Within revTPSS, NbW3 in Cmmm is found to have an average DOS within approximately ±0.2 eV of the Fermi level of 0.402 states/eV per atom.
HfZrSi2 in P21/c was studied in r2SCAN+SOC, where its theoretical Eg equals 0.0 eV.
CuAu-ordered GaAs0.5P0.5 in P-4m2 was studied in GW (G₀W₀@PBE), where its theoretical lowest direct band-gap energy E_dir equals 1.285 eV. Experimentally, GaAs0.5P0.5 (alloy, F-43m) has a smallest direct gap of 2.04 eV (polycrystal, 1e+17 carriers per cm³, 300 K, electroreflectance).
Within optB88-vdW, Sb2Sr2CdFe2O8 in I4/mmm is found to have a magnetic moment of 0.4 μB per atom.
Within MACE-MPA-0 (machine-learned potential), ordered Ti0.5Zr0.5O2 in Cmmm is found to have an atomic volume of 12 Å³ per atom.
Cd3SSe2 in Cm (under uniaxial strain of -1.5% in the [001] direction) was studied in r2SCAN, where its directionally averaged hole effective mass (harmonic mean) equals 0.337 mₑ, its E_strained − E_unstrained equals 1.249 meV atom⁻¹ and its uniaxial stress (tension positive) equals -0.861 GPa.
LiSbZr2O6 in C2/m was studied in PBEsol, where its CBM effective mass equals 0.79 mₑ.
In2GeSiO7 in Cm was studied in HSE06@PBE, where its theoretical Eg equals 4.2 eV.